Formula  System  Theory  Remark  Result
HCl + Ti(OH)3(OTiF3) → TiF3Cl + Ti(OH)4 (in water)  undissociated molecules at 1 mol/L in pure water, no explicit solvent  PBE0-D3(BJ)/SMD//B3LYP-D4  checked against only a few measurements  Gibbs energy of reaction at 25 °C 12.9 kJ/mol
H2O2 + GeHF(GeH3)2 → H2O + GeF(OH)(GeH3)2 (in water)  undissociated molecules at 1 mol/L in pure water, no explicit solvent  r²SCAN-D4/SMD//B3LYP-D4  checked against only a few measurements  Gibbs energy of reaction at 25 °C -373.7 kJ/mol
aqueous reaction HF + H2F2O2Si2 (SMILES F[Si]1(F)O[SiH2]O1) → SiF3(OSiH2OH)  undissociated molecules at 1 mol/L in pure water, no explicit solvent  r²SCAN-D4/SMD//B3LYP-D4  checked against only a few measurements; the continuum hydrates HF too weakly  Gibbs energy of reaction at 25 °C -133.8 kJ/mol
Si(OH)(NH2)2(OSiH3) + H2O → Si(OH)2(NH2)2 + SiH3(OH) (in water)  undissociated molecules at 1 mol/L in pure water, no explicit solvent  r²SCAN-D4/SMD//B3LYP-D4  checked against only a few measurements  Gibbs energy of reaction at 25 °C 6.1 kJ/mol
the aqueous reaction HF + SiCl(OH)3 → HCl + SiF(OH)3  undissociated molecules at 1 mol/L in pure water, no explicit solvent  PBE0-D3(BJ)/SMD//B3LYP-D4  checked against only a few measurements; the continuum hydrates HF too weakly  Gibbs energy of reaction at 25 °C -37.5 kJ/mol
H2O2 + SiH2(OH)(SnH3) → H2O + SiH2(OH)(OSnH3) (in water)  undissociated molecules at 1 mol/L in pure water, no explicit solvent  ωB97M-V/C-PCM//B3LYP-D4  checked against only a few measurements  Gibbs energy of reaction at 25 °C -451.0 kJ/mol
H2O + GeH2(GeH3)2 → GeH4 + GeH2(OH)(GeH3) (in water)  undissociated molecules at 1 mol/L in pure water, no explicit solvent  ωB97M-V/SMD//B3LYP-D4  checked against only a few measurements  Gibbs energy of reaction at 25 °C 8.3 kJ/mol; electronic energy of reaction 27.6 kJ/mol
H2O2 + GeH(OH)2(GeH3) → H2O + GeH(OH)2(OGeH3) (in water)  undissociated molecules at 1 mol/L in pure water, no explicit solvent  ωB97M-V/SMD//B3LYP-D4  checked against only a few measurements  Gibbs energy of reaction at 25 °C -373.8 kJ/mol; electronic energy of reaction -387.8 kJ/mol
Si(CH3)2(OSiH3)2 + H2O → Si(OH)(CH3)2(OSiH3) + SiH3(OH) (in water)  undissociated molecules at 1 mol/L in pure water, no explicit solvent  r²SCAN-D4/SMD//B3LYP-D4  checked against only a few measurements  Gibbs energy of reaction at 25 °C 7.0 kJ/mol
HF + SiF(OH)2(SiH3) → SiF2(OH)2 + SiH4 (in water)  undissociated molecules at 1 mol/L in pure water, no explicit solvent  ωB97M-V/SMD//B3LYP-D4  checked against only a few measurements; the continuum hydrates HF too weakly  Gibbs energy of reaction at 25 °C -156.8 kJ/mol; electronic energy of reaction -149.8 kJ/mol
conversion of [B(OH)3(OOH)]⁻ and H2O2 to [B(OH)2(OOH)2]⁻ and H2O in water  undissociated molecules at 1 mol/L in pure water, no explicit solvent  PBE0-D3(BJ)/SMD//B3LYP-D4  checked against only a few measurements  Gibbs energy of reaction at 25 °C -8.7 kJ/mol
CH3C(O)OOH + SiHF2(GeH3) → CH3COOH + SiF2(OH)(GeH3) (in water)  undissociated molecules at 1 mol/L in pure water, no explicit solvent  PBE0-D3(BJ)/SMD//B3LYP-D4  checked against only a few measurements  Gibbs energy of reaction at 25 °C -446.5 kJ/mol
aq. reaction forming Si(OH)4 plus HfCl(OH)3 from HCl plus Si(OH)3(OHf(OH)3)  undissociated molecules at 1 mol/L in pure water, no explicit solvent  LC-ωPBE-D3(BJ)/SMD//B3LYP-D4  checked against only a few measurements  Gibbs energy of reaction at 25 °C -23.2 kJ/mol
HF + SiH2F(SiH3) → SiH2F2 + SiH4 (in water)  undissociated molecules at 1 mol/L in pure water, no explicit solvent  ωB97M-V/SMD//B3LYP-D4  checked against only a few measurements; the continuum hydrates HF too weakly  Gibbs energy of reaction at 25 °C -147.7 kJ/mol; electronic energy of reaction -142.9 kJ/mol
the aqueous reaction H2O2 + [Ga(OH)3(NH2)]⁻ → NH3 + [Ga(OH)3(OOH)]⁻  undissociated molecules at 1 mol/L in pure water, no explicit solvent  r²SCAN-D4/SMD//B3LYP-D4  checked against only a few measurements  Gibbs energy of reaction at 25 °C -51.4 kJ/mol
the aqueous reaction HF + H16Si10 (SMILES [SiH2]1[SiH]2[SiH2][SiH]3[SiH2][SiH]1[SiH2][SiH]([SiH2]2)[SiH2]3) → H15FSi10 (SMILES F[SiH]1[SiH]2[SiH2][SiH]3[SiH2][SiH]([SiH2]2)[SiH2][SiH]1[SiH2]3) + H2  undissociated molecules at 1 mol/L in pure water, no explicit solvent  ωB97M-V/SMD//B3LYP-D4  checked against only a few measurements; the continuum hydrates HF too weakly  Gibbs energy of reaction at 25 °C -75.1 kJ/mol; electronic energy of reaction -72.4 kJ/mol
HF + GeH3(GeH3) → GeH3F + GeH4 (in water)  undissociated molecules at 1 mol/L in pure water, no explicit solvent  PBE0-D3(BJ)/SMD//B3LYP-D4  checked against only a few measurements; the continuum hydrates HF too weakly  Gibbs energy of reaction at 25 °C -13.9 kJ/mol
Br2 + Si(OH)3(SiH3) → SiBr(OH)3 + SiH3Br (in water)  undissociated molecules at 1 mol/L in pure water, no explicit solvent  LC-ωPBE-D3(BJ)/SMD//B3LYP-D4  checked against only a few measurements  Gibbs energy of reaction at 25 °C -299.4 kJ/mol
conversion of [Al(OH)3(NH2)]⁻ and H2O to [Al(OH)4]⁻ and NH3 in water  undissociated molecules at 1 mol/L in pure water, no explicit solvent  LC-ωPBE-D3(BJ)/SMD//B3LYP-D4  checked against only a few measurements  Gibbs energy of reaction at 25 °C -74.1 kJ/mol
HF + Si(OH)3(SnH3) → SiF(OH)3 + SnH4 (in water)  undissociated molecules at 1 mol/L in pure water, no explicit solvent  DLPNO-CCSD(T)/CBS//B3LYP-D4 plus ωB97M-V/SMD solvation  checked against only a few measurements; the continuum hydrates HF too weakly  Gibbs energy of reaction at 25 °C -139.6 kJ/mol
aq. reaction forming Si(OH)3(NH2) plus Si(OH)4 from H2O plus Si(OH)3(NHSi(OH)3)  undissociated molecules at 1 mol/L in pure water, no explicit solvent  ωB97M-V/SMD//B3LYP-D4  checked against only a few measurements  Gibbs energy of reaction at 25 °C -41.4 kJ/mol; electronic energy of reaction -20.2 kJ/mol
Si(NH2)3(NHSiH3) + H2O → NH3 + Si(OH)(NH2)2(NHSiH3) (in water)  undissociated molecules at 1 mol/L in pure water, no explicit solvent  r²SCAN-D4/SMD//B3LYP-D4  checked against only a few measurements  Gibbs energy of reaction at 25 °C -52.9 kJ/mol
aqueous reaction H2O + Si(OH)3(C(SiH3)3) → Si(OH)4 + SiH3(CH(SiH3)2)  undissociated molecules at 1 mol/L in pure water, no explicit solvent  ωB97M-V/C-PCM//B3LYP-D4  checked against only a few measurements  Gibbs energy of reaction at 25 °C -89.4 kJ/mol
SiF(NHSiH3)3 + H2O → SiH3(NH2) + SiF(OH)(NHSiH3)2 (in water)  undissociated molecules at 1 mol/L in pure water, no explicit solvent  r²SCAN-D4/SMD//B3LYP-D4  checked against only a few measurements  Gibbs energy of reaction at 25 °C -37.9 kJ/mol
reaction H2O + P(O)(OH)2(OP(O)(OH)2) → 2 H3PO4 in aqueous solution  undissociated molecules at 1 mol/L in pure water, no explicit solvent  r²SCAN-D4/SMD//B3LYP-D4  checked against only a few measurements  Gibbs energy of reaction at 25 °C -27.0 kJ/mol
HF + Si(SiH3)(OSiH3)3 → SiF(SiH3)(OSiH3)2 + SiH3(OH) (in water)  undissociated molecules at 1 mol/L in pure water, no explicit solvent  r²SCAN-D4/SMD//B3LYP-D4  checked against only a few measurements; the continuum hydrates HF too weakly  Gibbs energy of reaction at 25 °C -29.9 kJ/mol
aq. reaction forming Si(OH)3(NH2) plus Si(OH)4 from NH3 plus Si(OH)3(OSi(OH)3)  undissociated molecules at 1 mol/L in pure water, no explicit solvent  PBE0-D3(BJ)/SMD//B3LYP-D4  checked against only a few measurements  Gibbs energy of reaction at 25 °C 42.4 kJ/mol
aqueous-phase process SiF3(CH3) + H3PO4 → CH4 + SiF3(OP(O)(OH)2)  undissociated molecules at 1 mol/L in pure water, no explicit solvent  PBE0-D3(BJ)/SMD//B3LYP-D4  checked against only a few measurements  Gibbs energy of reaction at 25 °C -52.2 kJ/mol
the aqueous reaction HF + Ge(OH)3(OGe(OH)3) → GeF(OH)3 + Ge(OH)4  undissociated molecules at 1 mol/L in pure water, no explicit solvent  r²SCAN-D4/SMD//B3LYP-D4  checked against only a few measurements; the continuum hydrates HF too weakly  Gibbs energy of reaction at 25 °C -31.4 kJ/mol
HF + Si(OH)3(NHSiH3) → SiH3(NH2) + SiF(OH)3 (in water)  undissociated molecules at 1 mol/L in pure water, no explicit solvent  DLPNO-CCSD(T)/CBS//B3LYP-D4 plus ωB97M-V/SMD solvation  checked against only a few measurements; the continuum hydrates HF too weakly  Gibbs energy of reaction at 25 °C -71.5 kJ/mol
HCl + Ge(OH)3(OGeH3) → GeH3(OH) + GeCl(OH)3 (in water)  undissociated molecules at 1 mol/L in pure water, no explicit solvent  DLPNO-CCSD(T)/CBS//B3LYP-D4 plus ωB97M-V/SMD solvation  checked against only a few measurements  Gibbs energy of reaction at 25 °C -24.7 kJ/mol
HCl + Sc(OH)2(OSc(OH)2(H2O))(H2O) = ScCl(OH)2(H2O) + Sc(OH)3(H2O) (aqueous, left to right)  undissociated molecules at 1 mol/L in pure water, no explicit solvent  ωB97M-V/C-PCM//B3LYP-D4  checked against only a few measurements  Gibbs energy of reaction at 25 °C -28.6 kJ/mol